Relaxed structures from a DFT study of a Si vacancy near the interface of Si2N2O on Si(001)

They can include metastable forms and reference structures, such as a clean host or a free molecule. Learned potentials proposed many of the starting structures, and made any amorphous part.

A periodic cell (H8N50O25Si160, charge -4), relaxed in r2SCAN:
243
Lattice="11.5491 0 0 0 11.5491 0 -0.0578 0.2343 28.0609" pbc="T T T"
O 7.349 7.474 0.103
N 11.336 0.233 0.178
N 3.511 3.33 0.363
Si 6.536 11.486 0.71
Si 9.505 3.908 0.762
Si 1.397 0.319 0.926
Si 5.889 7.626 0.901
Si 1.365 7.756 0.934
Si 9.708 0.092 1.02
Si 5.114 3.689 0.955
Si 10.491 7.792 1.007
Si 2.088 4.008 1.179
Si 5.827 1.807 2.144
Si 9.615 5.869 2.111
Si 5.967 9.641 2.13
Si 1.917 9.795 2.061
Si 5.589 5.7 2.221
Si 9.517 2.056 2.286
Si 9.752 9.658 2.274
Si 1.695 2.066 2.449
Si 1.942 5.972 2.4
Si 3.908 9.781 3.425
Si 7.644 5.767 3.5
Si 3.825 1.918 3.551
Si 11.48 5.762 3.623
Si 7.788 9.639 3.616
Si 0.096 9.753 3.635
Si 7.626 1.988 3.652
Si 3.84 5.884 3.75
Si 11.368 2.041 3.764
Si 7.666 7.695 4.923
Si -0.01 7.764 4.935
Si 3.894 7.887 4.928
Si 3.928 0.049 4.966
Si 3.944 3.857 4.979
Si 7.555 3.917 4.998
Si 7.609 11.585 4.995
Si 11.517 0.079 5.05
Si 11.475 3.938 5.091
Si 1.961 0.11 6.303
Si 9.553 0.079 6.343
Si 1.957 3.856 6.283
Si 9.508 3.896 6.343
Si 9.597 7.744 6.306
Si 1.942 7.785 6.281
Si 5.774 7.788 6.351
Si 5.763 0.373 6.475
Si 5.752 3.557 6.537
Si 5.741 5.729 7.56
Si 1.961 5.809 7.607
Si 1.923 9.718 7.647
Si 5.769 9.808 7.58
Si 2.04 1.998 7.732
Si 9.463 1.992 7.742
Si 9.572 5.818 7.683
Si 9.565 9.69 7.677
Si 4.228 2.048 8.723
Si 7.275 2.026 8.743
Si 11.529 1.996 8.925
Si 0.014 5.79 8.961
Si 3.862 5.79 8.996
Si 7.62 5.804 9.011
Si -0.013 9.702 8.997
Si 3.871 9.752 8.999
Si 7.631 9.759 9.034
Si 3.865 0.245 10.248
Si -0.014 0.116 10.336
Si 7.649 0.237 10.296
Si 3.838 3.804 10.311
Si 7.652 3.801 10.311
Si 0.01 7.723 10.293
Si 3.838 7.759 10.281
Si 7.643 7.77 10.306
Si 0 3.875 10.369
Si 9.608 7.733 11.602
Si 5.734 0.137 11.698
Si 9.585 0.117 11.66
Si 1.955 0.179 11.65
Si 5.739 3.881 11.72
Si 9.587 3.889 11.699
Si 5.726 7.73 11.675
Si 1.935 7.763 11.659
Si 1.93 3.893 11.753
Si 5.702 9.696 12.94
Si 9.629 9.673 12.901
Si 1.92 9.763 12.906
Si 9.585 5.849 13.013
Si 9.663 1.984 13.129
Si 5.752 5.803 13.068
Si 1.928 5.862 13.071
Si 1.9 1.999 13.211
Si 5.729 2.016 13.198
Si 7.673 9.551 14.168
Si 0.009 9.831 14.238
Si 3.782 9.703 14.305
Si 7.684 5.781 14.428
Si 11.501 5.999 14.353
Si 7.738 1.944 14.484
Si 3.858 5.806 14.473
Si -0.022 2.04 14.646
Si 3.801 1.99 14.665
Si -0.013 8.006 15.637
Si 7.669 11.376 15.567
Si 3.781 7.807 15.693
Si 7.61 7.753 15.7
Si 0.013 4.192 15.816
Si 7.826 3.892 15.869
Si 3.802 11.452 15.882
Si 11.446 11.498 15.912
Si 3.814 4.005 16.057
Si 9.565 8.236 16.884
Si 5.854 10.697 16.867
Si 5.659 8.177 17.032
Si 1.859 7.873 17.056
Si 9.374 11.123 17.141
Si 5.905 3.677 17.197
Si 1.833 11.113 17.232
Si 9.747 4.428 17.289
Si 1.807 4.643 17.299
O 9.297 1.01 17.999
N 1.696 6.305 18.022
N 1.913 9.454 17.978
N 9.104 9.6 18.055
N 6.091 2.195 18.257
H 10.074 3.377 18.282
Si 9.777 6.592 18.434
O 5.329 7.275 18.426
O 1.503 3.516 18.49
N 1.938 0.665 18.599
N 6.313 4.696 18.618
Si 6.163 0.492 18.702
N 8.274 7.157 19.094
Si 1.734 2.212 19.407
Si 5.511 5.984 19.408
Si 8.854 1.459 19.475
Si 6.644 3.266 19.49
Si 8.309 8.855 19.468
N 11.028 7.051 19.637
N 4.865 11.218 19.605
Si 3.321 0.347 19.7
Si 1.123 6.556 19.665
Si 1.666 9.458 19.674
N 7.503 0.479 19.872
H 7.944 6.675 19.924
N 3.376 2.055 19.967
N 8.242 3.015 19.966
N 4.117 5.144 19.997
O 6.827 9.386 19.951
O 0.091 9.66 20.043
N 2.116 7.914 20.337
O 10.125 1.174 20.446
N 2.526 10.634 20.606
Si 4.123 3.419 20.657
Si 10.854 8.399 20.717
Si 5.517 10.02 20.747
O 5.716 3.125 20.837
N 1.343 5.32 20.783
O 6.271 6.48 20.828
N 0.811 2.495 20.934
N 9.237 8.795 20.942
Si 3.003 5.479 21.239
N 4.734 8.598 21.44
Si 7.498 0.34 21.587
Si 10.85 2.072 21.591
Si 8.43 3.263 21.678
O 10.042 3.498 21.786
Si 1.346 3.906 21.787
Si 3.079 8.133 21.806
N 3.063 3.884 21.872
N 6.03 11.143 21.992
H 7.691 4.437 22.12
Si 5.915 7.453 22.107
O -0.023 8.182 22.187
Si 2.421 10.782 22.279
N 8.717 10.983 22.338
N 8.037 1.773 22.491
N 3.063 6.585 22.516
Si 8.694 9.298 22.482
O 3.614 11.727 22.728
N 7.182 8.467 22.753
O 1.078 11.437 22.842
N 2.586 9.261 22.986
Si 5.135 0.332 23.225
N 10.752 1.426 23.213
Si 9.135 0.72 23.419
N 5.156 2.045 23.381
N 0.807 4.261 23.433
H 6.037 2.537 23.451
N 5.389 6.383 23.464
H 6.838 8.744 23.673
Si 11.1 8.067 23.751
Si 0.812 1.094 23.9
O 7.949 6.045 23.862
N 10.529 6.493 23.942
N 9.742 9.13 23.914
N 2.194 2.136 23.964
Si 3.78 5.977 23.997
Si 3.866 2.606 24.32
N 3.493 4.32 24.445
Si 11.319 5.096 24.43
Si 6.531 5.963 24.619
Si 2.193 9.351 24.649
Si 1.882 3.694 24.697
Si 9.208 5.931 24.83
N 0.883 8.202 24.845
N 5.411 11.364 24.818
H 1.76 10.683 24.944
N 8.519 11.569 24.908
N 9.876 4.347 25.021
H 5.253 10.412 25.119
O 6.548 4.468 25.237
Si 9.213 10.042 25.287
N 3.221 6.799 25.403
O 0.563 0.714 25.454
O 3.452 9.302 25.74
O 6.446 7.125 25.761
N 0.703 5.507 25.858
Si 1.525 6.973 25.887
N 4.125 2.069 25.977
Si 5.422 0.973 26.091
N 6.865 1.956 26.138
O 8.083 9.186 26.098
O 8.913 6.68 26.238
N 9.797 1.74 26.315
O 10.426 10.495 26.273
Si 8.259 0.982 26.395
N 1.635 3.23 26.351
Si 9.761 3.434 26.466
Si 10.984 0.485 26.568
Si 6.877 3.62 26.622
Si 7.703 7.706 26.62
Si 3.553 7.95 26.669
Si 2.946 2.428 27.176
Si 0.809 4.41 27.294
N 8.372 3.883 27.372
N 1.995 7.662 27.394
O 5.459 11.648 27.463
O 5.771 4.226 27.584
H 10.034 8.18 27.65
N 10.788 3.993 27.698
O 4.734 8.027 27.724
O 2.408 1 27.791
N 8.146 0.289 28.009

A periodic cell (H8N50O25Si160, charge -4), relaxed in r2SCAN:
243
Lattice="11.5491 0 0 0 11.5491 0 -0.0578 0.2343 28.0609" pbc="T T T"
O 7.342 7.455 0.104
N 11.326 0.21 0.177
N 3.499 3.301 0.357
Si 6.537 11.464 0.71
Si 9.492 3.884 0.757
Si 1.385 0.296 0.919
Si 5.883 7.602 0.901
Si 1.367 7.726 0.942
Si 9.699 0.066 1.018
Si 5.097 3.661 0.955
Si 10.494 7.753 1.033
Si 2.08 3.98 1.172
Si 5.809 1.776 2.138
Si 9.625 5.814 2.124
Si 5.954 9.617 2.122
Si 1.899 9.768 2.067
Si 5.586 5.668 2.216
Si 9.53 2.034 2.278
Si 9.753 9.628 2.271
Si 1.678 2.042 2.443
Si 1.929 5.934 2.403
Si 3.898 9.716 3.413
Si 3.809 1.875 3.536
Si 7.641 5.748 3.474
Si 7.626 1.95 3.622
Si 11.486 5.708 3.648
Si 7.783 9.572 3.595
Si 0.089 9.699 3.647
Si 3.831 5.861 3.745
Si 11.365 2 3.774
Si 7.671 7.644 4.939
Si 3.828 11.545 4.938
Si 7.684 11.537 4.941
Si 3.836 3.815 4.958
Si 7.627 3.879 4.966
Si -0.007 7.708 4.954
Si 3.869 7.843 4.953
Si 11.527 11.584 5.049
Si 11.515 3.882 5.123
Si 1.929 7.723 6.317
Si 5.767 7.731 6.343
Si 9.598 7.723 6.324
Si 5.76 11.571 6.312
Si 1.954 3.741 6.407
Si 5.723 3.77 6.387
Si 9.537 3.901 6.354
Si 1.924 11.592 6.36
Si 9.575 11.576 6.352
Si 1.959 5.747 7.646
Si 9.565 1.979 7.695
Si 5.705 5.752 7.67
Si 9.58 5.812 7.711
Si 1.946 9.644 7.682
Si 5.715 9.661 7.682
Si 9.575 9.659 7.704
Si 5.572 1.846 7.817
Si 2.084 1.853 7.876
Si -0.008 1.975 8.981
Si 7.616 1.97 9.001
Si 0.013 5.782 9.001
Si 7.633 5.808 9.045
Si -0.001 9.703 9.021
Si 3.813 5.676 9.094
Si 7.635 9.726 9.052
Si 3.833 9.87 9.082
Si 3.797 1.23 9.703
Si 3.822 7.759 10.241
Si 0.012 7.73 10.32
Si 0.003 0.108 10.391
Si 7.615 0.121 10.436
Si 3.799 3.65 10.434
Si 0.002 3.874 10.406
Si 7.637 3.867 10.42
Si 7.63 7.766 10.354
Si 2.088 0.364 11.509
Si 5.516 0.285 11.554
Si 9.61 7.737 11.626
Si 9.602 0.101 11.7
Si 1.951 7.82 11.66
Si 5.682 7.779 11.68
Si 1.905 3.927 11.829
Si 5.705 3.892 11.801
Si 9.604 3.891 11.75
Si 1.97 9.902 12.795
Si 9.625 9.672 12.937
Si 5.654 9.82 12.85
Si 9.578 5.865 13.045
Si 1.924 5.926 13.086
Si 5.743 5.856 13.08
Si 1.863 2.009 13.235
Si 5.73 2.004 13.221
Si 9.647 1.979 13.167
Si 7.617 9.599 14.129
Si 0.061 9.882 14.188
Si 3.776 9.751 14.273
Si 7.67 5.806 14.45
Si 11.503 6.024 14.374
Si 7.718 1.967 14.514
Si 3.852 5.836 14.488
Si 3.786 2.016 14.667
Si 11.511 2.065 14.682
Si 0.002 8.055 15.612
Si 7.661 11.395 15.566
Si 7.596 7.801 15.677
Si 3.779 7.853 15.674
Si 0.001 4.213 15.834
Si 7.831 3.911 15.883
Si 3.795 11.478 15.878
Si 11.443 11.512 15.908
Si 3.812 4.026 16.062
Si 9.564 8.277 16.855
Si 5.845 10.716 16.862
Si 1.861 7.893 17.048
Si 5.653 8.205 17.025
Si 9.372 11.139 17.131
Si 5.904 3.689 17.195
Si 1.83 11.126 17.228
Si 9.738 4.474 17.294
Si 1.807 4.662 17.296
O 9.296 1.026 17.996
N 1.698 6.327 18.019
N 1.907 9.468 17.982
N 9.106 9.623 18.054
N 6.086 2.208 18.264
H 10.056 3.428 18.297
Si 9.785 6.625 18.411
O 5.321 7.286 18.414
O 1.508 3.534 18.494
N 1.934 0.675 18.603
N 6.311 4.708 18.621
Si 6.158 0.504 18.698
N 8.275 7.183 19.069
Si 1.733 2.224 19.402
Si 5.506 5.997 19.398
Si 8.85 1.469 19.471
Si 6.639 3.279 19.493
Si 8.309 8.873 19.456
N 11.03 7.079 19.628
N 4.862 11.229 19.607
Si 3.318 0.358 19.699
Si 1.119 6.575 19.657
Si 1.664 9.472 19.676
N 7.501 0.485 19.871
H 7.947 6.687 19.891
N 3.373 2.065 19.969
N 8.236 3.022 19.973
N 4.111 5.157 19.994
O 6.824 9.393 19.953
O 0.094 9.682 20.061
N 2.114 7.926 20.34
O 10.117 1.181 20.448
N 2.53 10.643 20.61
Si 4.119 3.432 20.652
Si 10.852 8.414 20.716
Si 5.512 10.026 20.74
O 5.71 3.141 20.843
N 1.333 5.336 20.779
O 6.27 6.49 20.819
N 0.804 2.505 20.932
N 9.233 8.802 20.938
Si 2.994 5.49 21.231
N 4.731 8.604 21.441
Si 7.496 0.342 21.583
Si 10.846 2.078 21.589
Si 8.425 3.265 21.681
O 10.036 3.502 21.796
Si 1.338 3.919 21.776
Si 3.077 8.138 21.805
N 3.054 3.895 21.867
N 6.029 11.143 21.99
H 7.686 4.436 22.13
Si 5.912 7.456 22.1
O -0.029 8.182 22.189
Si 2.42 10.782 22.282
N 8.712 10.983 22.338
N 8.033 1.773 22.495
N 3.057 6.589 22.516
Si 8.688 9.297 22.476
O 3.611 11.721 22.749
N 7.181 8.463 22.755
O 1.073 11.428 22.846
N 2.583 9.26 22.991
Si 5.137 0.323 23.226
N 10.748 1.426 23.212
Si 9.131 0.718 23.415
N 5.159 2.036 23.386
H 6.036 2.536 23.431
N 0.805 4.265 23.433
N 5.384 6.38 23.461
Si 11.095 8.064 23.75
H 6.836 8.739 23.675
Si 0.805 1.088 23.896
O 7.943 6.036 23.865
N 10.524 6.49 23.948
N 9.735 9.124 23.913
N 2.19 2.128 23.961
Si 3.774 5.972 23.989
Si 3.864 2.597 24.314
N 3.492 4.311 24.444
Si 11.315 5.092 24.432
Si 6.522 5.957 24.616
Si 1.881 3.683 24.684
Si 2.19 9.346 24.651
Si 9.203 5.923 24.83
N 0.877 8.198 24.849
N 5.414 11.35 24.82
N 8.518 11.561 24.908
N 9.871 4.339 25.02
H 1.761 10.678 24.954
H 5.243 10.399 25.118
O 6.535 4.464 25.243
Si 9.207 10.031 25.285
N 3.212 6.785 25.404
O 0.556 0.707 25.453
O 3.447 9.289 25.748
O 6.438 7.119 25.761
N 0.686 5.507 25.871
Si 1.516 6.966 25.888
N 4.116 2.051 25.972
Si 5.417 0.959 26.089
N 6.859 1.943 26.139
O 8.083 9.176 26.108
O 8.905 6.668 26.241
N 9.791 1.729 26.32
N 1.627 3.222 26.341
O 10.42 10.481 26.274
Si 8.254 0.97 26.389
Si 9.755 3.424 26.46
Si 10.977 0.471 26.563
Si 6.87 3.607 26.618
Si 7.697 7.695 26.619
Si 3.549 7.933 26.668
Si 2.932 2.407 27.162
Si 0.798 4.397 27.287
N 8.365 3.869 27.367
N 1.993 7.645 27.401
O 5.456 11.639 27.467
O 5.766 4.196 27.593
N 10.779 3.977 27.698
O 4.727 8.001 27.729
H 10.028 8.105 27.675
O 2.39 0.982 27.784
N 8.142 0.271 28.007

A periodic cell (H8N50O25Si160, charge -3, net moment 1 μB), relaxed in r2SCAN:
243
Lattice="11.5491 0 0 0 11.5491 0 -0.0578 0.2343 28.0609" pbc="T T T"
O 7.352 7.497 0.109
N 11.338 0.247 0.173
N 3.51 3.352 0.363
Si 6.542 11.504 0.698
Si 9.505 3.926 0.75
Si 1.394 0.346 0.913
Si 5.109 3.715 0.947
Si 5.89 7.651 0.889
Si 1.376 7.784 0.933
Si 9.711 0.116 1.006
Si 10.491 7.83 1.026
Si 2.083 4.034 1.162
Si 5.825 1.829 2.132
Si 9.637 5.887 2.11
Si 5.973 9.667 2.126
Si 1.915 9.828 2.064
Si 5.592 5.729 2.21
Si 9.539 2.077 2.278
Si 9.778 9.707 2.286
Si 1.683 2.096 2.436
Si 1.936 5.994 2.387
Si 3.909 9.789 3.417
Si 3.819 1.946 3.521
Si 7.657 5.836 3.476
Si 7.637 2.011 3.621
Si 11.492 5.795 3.635
Si 7.805 9.647 3.599
Si 3.837 5.949 3.722
Si 0.116 9.788 3.657
Si 11.377 2.066 3.776
Si 3.844 0.079 4.933
Si 3.85 3.907 4.915
Si 7.678 3.959 4.93
Si 7.691 7.732 4.941
Si 0.002 7.796 4.946
Si 3.877 7.922 4.945
Si 7.708 0.059 4.953
Si 0.014 0.118 5.074
Si 11.509 3.966 5.092
Si 5.769 0.111 6.312
Si 1.954 3.93 6.336
Si 5.762 3.964 6.298
Si 1.935 7.812 6.306
Si 5.779 7.813 6.333
Si 9.617 7.756 6.327
Si 9.605 0.071 6.364
Si 1.976 0.17 6.398
Si 9.561 3.951 6.363
Si 9.634 2.015 7.705
Si 5.734 2.052 7.691
Si 9.597 5.845 7.734
Si 2.02 5.873 7.666
Si 5.664 5.869 7.686
Si 1.926 9.739 7.679
Si 5.749 9.747 7.687
Si 9.587 9.69 7.709
Si 2.093 2.099 7.816
Si 7.685 2.03 9.017
Si 0.051 2.052 9.025
Si 0.05 5.791 8.997
Si 7.621 5.809 9.03
Si -0.002 9.708 9.04
Si 3.824 5.561 9.144
Si 3.831 9.746 9.079
Si 7.655 9.723 9.069
Si 4.003 2.421 9.303
Si 3.811 7.669 10.247
Si 3.86 0.256 10.326
Si 0.015 7.723 10.327
Si 0.011 0.123 10.373
Si 7.658 0.131 10.411
Si 7.624 7.746 10.358
Si 0.083 3.918 10.473
Si 7.567 3.889 10.454
Si 5.389 3.736 11.511
Si 9.605 7.721 11.624
Si 9.622 0.115 11.72
Si 1.951 0.198 11.727
Si 2.134 3.889 11.715
Si 9.601 3.898 11.72
Si 1.943 7.733 11.683
Si 5.671 7.667 11.678
Si 5.712 0.108 11.774
Si 1.911 9.742 12.918
Si 9.622 9.654 12.933
Si 5.651 5.659 12.964
Si 9.547 5.843 13.043
Si 5.684 9.632 12.951
Si 1.89 5.807 13.069
Si 5.691 2.042 13.189
Si 9.649 1.999 13.165
Si 1.869 2.063 13.233
Si 7.653 9.527 14.182
Si 3.768 9.687 14.322
Si 0.005 9.818 14.26
Si 7.59 5.736 14.375
Si 11.477 5.987 14.362
Si 7.699 1.938 14.482
Si 3.824 5.783 14.46
Si 3.774 1.977 14.671
Si 11.517 2.027 14.674
Si 11.504 7.986 15.648
Si 7.646 11.365 15.565
Si 7.571 7.707 15.683
Si 3.765 7.78 15.69
Si -0.01 4.183 15.825
Si 7.797 3.886 15.86
Si 3.787 11.445 15.889
Si 11.418 11.486 15.928
Si 3.794 3.994 16.058
Si 9.528 8.21 16.879
Si 5.837 10.683 16.872
Si 5.637 8.166 17.031
Si 1.841 7.86 17.055
Si 9.352 11.097 17.141
Si 5.883 3.671 17.198
Si 1.816 11.102 17.231
Si 9.721 4.419 17.285
Si 1.789 4.633 17.299
O 9.277 0.986 18
N 1.682 6.297 18.025
N 1.9 9.441 17.976
N 9.068 9.574 18.051
N 6.077 2.188 18.258
H 10.031 3.354 18.267
Si 9.757 6.577 18.439
O 5.316 7.272 18.431
O 1.479 3.512 18.497
N 1.925 0.659 18.598
N 6.297 4.69 18.62
Si 6.151 0.486 18.7
N 8.257 7.138 19.111
Si 1.72 2.205 19.404
Si 5.499 5.979 19.41
Si 8.84 1.451 19.471
Si 6.629 3.26 19.489
Si 8.289 8.838 19.469
N 11.014 7.046 19.638
N 4.853 11.216 19.607
Si 3.309 0.344 19.694
Si 1.108 6.551 19.663
Si 1.654 9.452 19.67
N 7.489 0.473 19.875
H 7.939 6.656 19.945
N 3.361 2.052 19.967
N 8.228 3.009 19.966
N 4.103 5.142 20.001
O 6.811 9.377 19.955
O 0.079 9.658 20.039
N 2.103 7.909 20.34
O 10.111 1.172 20.447
N 2.516 10.63 20.603
Si 4.109 3.417 20.654
Si 10.841 8.397 20.712
Si 5.503 10.017 20.744
O 5.7 3.12 20.839
N 1.329 5.321 20.789
O 6.254 6.473 20.836
N 0.8 2.491 20.94
N 9.224 8.791 20.943
Si 2.99 5.477 21.242
N 4.72 8.598 21.444
Si 7.485 0.338 21.586
Si 10.837 2.073 21.586
Si 8.418 3.264 21.672
O 10.03 3.498 21.788
Si 1.334 3.906 21.782
Si 3.066 8.131 21.803
N 3.05 3.881 21.876
N 6.02 11.136 21.995
H 7.681 4.438 22.119
Si 5.903 7.456 22.105
O -0.032 8.191 22.187
Si 2.412 10.78 22.272
N 8.705 10.983 22.343
N 8.025 1.774 22.492
N 3.051 6.585 22.522
Si 8.682 9.298 22.478
O 3.603 11.723 22.737
N 7.169 8.472 22.754
O 1.068 11.431 22.842
N 2.576 9.261 22.985
Si 5.126 0.326 23.224
N 10.743 1.428 23.213
Si 9.126 0.724 23.411
N 5.159 2.039 23.385
H 6.037 2.538 23.405
N 0.8 4.265 23.442
N 5.379 6.395 23.475
Si 11.095 8.08 23.747
H 6.801 8.787 23.652
Si 0.805 1.092 23.89
O 7.946 6.062 23.875
N 10.528 6.504 23.947
N 9.732 9.135 23.918
N 2.195 2.13 23.966
Si 3.77 5.982 23.997
Si 3.869 2.612 24.308
N 3.49 4.322 24.445
Si 11.317 5.108 24.435
Si 6.524 5.977 24.622
Si 2.191 9.364 24.643
Si 1.884 3.683 24.678
Si 9.208 5.948 24.836
N 5.404 11.368 24.824
N 0.875 8.222 24.85
H 1.776 10.7 24.949
N 8.517 11.579 24.912
N 9.872 4.361 25.03
H 5.228 10.421 25.132
O 6.545 4.479 25.241
Si 9.207 10.049 25.284
N 3.208 6.796 25.416
O 0.561 0.724 25.453
O 3.456 9.306 25.733
O 6.439 7.127 25.779
N 0.671 5.543 25.882
Si 1.511 6.995 25.89
N 4.127 2.086 25.976
Si 5.419 0.986 26.083
N 6.864 1.968 26.147
O 8.079 9.202 26.109
O 8.917 6.698 26.25
N 9.794 1.751 26.325
N 1.633 3.252 26.345
O 10.417 10.504 26.281
Si 8.258 0.993 26.385
Si 9.761 3.445 26.466
Si 10.98 0.492 26.557
Si 6.877 3.633 26.618
Si 7.701 7.719 26.619
Si 3.551 7.959 26.662
Si 2.946 2.45 27.162
Si 0.802 4.432 27.278
N 8.371 3.894 27.379
N 1.991 7.69 27.4
O 5.455 11.669 27.468
O 5.781 4.246 27.591
N 10.79 3.996 27.706
O 4.723 8.048 27.733
H 10.025 8.215 27.674
O 2.411 1.027 27.794
N 8.147 0.304 28.013

A periodic cell (H8N50O25Si160, charge -3, net moment 1 μB), relaxed in r2SCAN:
243
Lattice="11.5491 0 0 0 11.5491 0 -0.0578 0.2343 28.0609" pbc="T T T"
O 7.345 7.458 0.102
N 11.32 0.225 0.177
N 3.5 3.318 0.362
Si 6.527 11.471 0.7
Si 9.492 3.892 0.754
Si 1.381 0.308 0.916
Si 5.102 3.676 0.949
Si 5.887 7.606 0.897
Si 1.35 7.733 0.932
Si 9.693 0.078 1.012
Si 10.467 7.761 1.018
Si 2.075 3.996 1.17
Si 1.896 9.777 2.049
Si 5.811 1.792 2.135
Si 9.585 5.835 2.131
Si 5.959 9.623 2.119
Si 5.581 5.68 2.222
Si 9.502 2.043 2.28
Si 9.748 9.64 2.263
Si 1.672 2.057 2.437
Si 1.925 5.951 2.402
Si 3.892 9.75 3.4
Si 3.8 1.895 3.527
Si 7.605 5.709 3.544
Si 7.61 1.953 3.643
Si 11.46 5.753 3.622
Si 7.786 9.591 3.593
Si 0.085 9.743 3.631
Si 3.83 5.877 3.744
Si 11.35 2.032 3.757
Si 7.665 7.664 4.924
Si 11.53 7.757 4.932
Si 3.887 7.875 4.928
Si 3.902 11.569 4.926
Si 11.51 0.073 5.042
Si 3.864 3.836 4.955
Si 7.633 11.537 4.954
Si 7.497 3.829 5.062
Si 11.423 3.932 5.08
Si 1.957 0.107 6.29
Si 9.551 0.063 6.34
Si 1.896 3.877 6.268
Si 9.594 7.733 6.307
Si 1.934 7.79 6.277
Si 5.775 7.768 6.343
Si 5.769 0.298 6.37
Si 9.477 3.883 6.362
Si 5.593 3.542 6.583
Si 5.72 5.725 7.604
Si 1.947 5.822 7.607
Si 1.925 9.725 7.642
Si 5.785 9.795 7.579
Si 2.018 2.018 7.691
Si 9.49 1.977 7.742
Si 9.564 5.814 7.69
Si 9.574 9.681 7.676
Si 4.191 2.188 8.693
Si 7.381 2.021 8.85
Si -0.006 2 8.941
Si 0.008 5.799 8.966
Si 3.839 5.847 9.012
Si 7.623 5.803 9.028
Si -0.004 9.706 8.998
Si 3.882 9.783 8.981
Si 7.646 9.757 9.036
Si 3.937 0.295 10.195
Si 0.017 0.118 10.338
Si 7.696 0.211 10.333
Si 3.847 3.882 10.339
Si 0.015 7.732 10.297
Si 3.841 7.81 10.292
Si 7.648 7.774 10.314
Si 7.684 3.826 10.358
Si 0.01 3.887 10.373
Si 2.006 0.217 11.617
Si 9.617 7.744 11.607
Si 9.63 0.12 11.683
Si 5.762 0.159 11.701
Si 5.756 3.903 11.739
Si 9.616 3.906 11.73
Si 5.733 7.749 11.68
Si 1.939 7.79 11.664
Si 1.933 3.914 11.763
Si 5.713 9.715 12.94
Si 9.649 9.678 12.915
Si 1.947 9.799 12.891
Si 9.602 5.87 13.029
Si 9.681 1.994 13.144
Si 5.765 5.826 13.079
Si 1.944 5.887 13.074
Si 1.921 2.014 13.21
Si 5.742 2.031 13.207
Si 7.685 9.569 14.169
Si 0.037 9.855 14.236
Si 3.795 9.718 14.306
Si 7.697 5.797 14.437
Si -0.03 6.017 14.362
Si 7.752 1.956 14.491
Si 3.871 5.819 14.479
Si 3.814 2.002 14.671
Si -0.003 2.052 14.651
Si 0.01 8.026 15.636
Si 7.676 11.389 15.572
Si 3.793 7.821 15.694
Si 7.62 7.771 15.701
Si 0.027 4.205 15.819
Si 7.836 3.905 15.874
Si 3.812 11.462 15.886
Si 11.459 11.511 15.916
Si 3.826 4.016 16.06
Si 9.58 8.249 16.88
Si 5.862 10.706 16.871
Si 5.668 8.187 17.036
Si 1.873 7.882 17.062
Si 9.383 11.136 17.143
Si 5.915 3.684 17.203
Si 1.843 11.12 17.238
Si 9.758 4.436 17.289
Si 1.818 4.652 17.304
O 9.304 1.021 17.999
N 1.707 6.314 18.022
N 1.923 9.461 17.98
N 9.117 9.61 18.049
N 6.098 2.203 18.257
H 10.084 3.385 18.279
Si 9.787 6.601 18.429
O 5.335 7.278 18.422
O 1.514 3.52 18.488
N 1.944 0.669 18.602
N 6.321 4.702 18.619
Si 6.167 0.5 18.706
N 8.28 7.168 19.078
Si 1.74 2.216 19.409
Si 5.515 5.989 19.409
Si 8.86 1.465 19.478
Si 6.651 3.272 19.494
Si 8.316 8.863 19.463
N 11.035 7.056 19.632
N 4.869 11.22 19.602
Si 3.326 0.35 19.705
Si 1.129 6.562 19.666
Si 1.671 9.463 19.678
N 7.508 0.483 19.871
H 7.943 6.682 19.903
O 6.831 9.39 19.941
N 3.383 2.058 19.968
N 8.249 3.021 19.967
N 4.121 5.148 19.997
O 0.095 9.663 20.04
N 2.12 7.918 20.338
O 10.129 1.175 20.446
N 2.531 10.637 20.609
Si 4.128 3.422 20.659
Si 10.858 8.403 20.716
Si 5.521 10.019 20.744
O 5.721 3.13 20.839
N 1.346 5.322 20.779
O 6.281 6.483 20.824
N 0.814 2.497 20.932
N 9.24 8.796 20.937
Si 3.005 5.481 21.238
N 4.737 8.596 21.435
Si 7.5 0.341 21.586
Si 10.854 2.072 21.592
Si 8.435 3.266 21.681
O 10.047 3.498 21.789
Si 1.347 3.909 21.784
Si 3.083 8.134 21.808
N 3.065 3.887 21.871
N 6.032 11.143 21.988
H 7.696 4.439 22.124
Si 5.917 7.452 22.105
O -0.021 8.183 22.186
Si 2.424 10.781 22.283
N 8.719 10.982 22.335
N 8.04 1.773 22.49
N 3.061 6.586 22.516
Si 8.694 9.297 22.478
N 7.183 8.468 22.749
O 3.615 11.731 22.728
O 1.078 11.429 22.846
N 2.594 9.26 22.991
Si 5.137 0.329 23.223
N 10.753 1.424 23.213
Si 9.136 0.717 23.417
N 5.16 2.042 23.384
N 0.807 4.262 23.431
H 6.039 2.536 23.451
N 5.386 6.381 23.461
Si 11.098 8.065 23.749
H 6.832 8.756 23.664
Si 0.81 1.087 23.901
O 7.944 6.043 23.861
N 10.526 6.49 23.939
N 9.739 9.127 23.912
N 2.192 2.131 23.963
Si 3.776 5.974 23.995
Si 3.864 2.602 24.317
N 3.491 4.315 24.445
Si 11.314 5.092 24.425
Si 6.525 5.959 24.617
Si 1.881 3.687 24.69
Si 2.194 9.348 24.653
Si 9.204 5.928 24.826
N 0.88 8.201 24.845
N 5.407 11.355 24.816
H 1.768 10.682 24.95
N 8.516 11.563 24.905
N 9.87 4.342 25.017
H 5.239 10.404 25.115
O 6.542 4.462 25.235
Si 9.207 10.034 25.285
N 3.212 6.79 25.404
O 0.558 0.709 25.456
O 6.439 7.117 25.762
O 3.448 9.292 25.752
N 0.688 5.506 25.861
Si 1.515 6.968 25.883
N 4.116 2.061 25.975
Si 5.413 0.964 26.086
N 6.855 1.948 26.14
O 8.079 9.179 26.101
O 8.909 6.673 26.237
N 9.787 1.735 26.316
N 1.627 3.226 26.346
O 10.418 10.487 26.275
Si 8.251 0.975 26.387
Si 9.753 3.43 26.46
Si 10.974 0.478 26.562
Si 6.867 3.613 26.617
Si 7.698 7.697 26.617
Si 3.545 7.935 26.672
Si 2.934 2.418 27.168
Si 0.797 4.406 27.285
N 8.362 3.876 27.37
N 1.984 7.647 27.398
O 5.446 11.638 27.461
O 5.764 4.218 27.585
N 10.778 3.986 27.699
O 4.721 7.997 27.735
H 10.01 8.149 27.662
O 2.394 0.993 27.789
N 8.135 0.278 28.006
